Calculated properties

According to HSE06, Cd2STe (Pmn21, no. 31) (at 0.5 GPa) has a frequency of the lowest Γ-point optical mode (negative values denote imaginary frequencies) of 34.71 cm^-1.
According to HSE06, Ag4SrBa3Te6 (Cm, no. 8) has a frequency of the lowest Γ-point optical mode (negative values denote imaginary frequencies) of 31.33 cm^-1.